Simulation summary

| crystal | case | theory | remark | highest local vibrational mode frequency of the defect (harmonic, frozen host) [cm^-1] | net Bader charge of that chlorine atom [e] |
|---|---|---|---|---|---|
| Cl interstitial in low-density amorphous InGaZnO₄ (4.75 g/cm³) | charge -1, as a chloride ion, with Cl bonded to Zn at 2.60 Å, In at 2.65 Å | r²SCAN | a learned potential made the glass | 207 | -0.69 |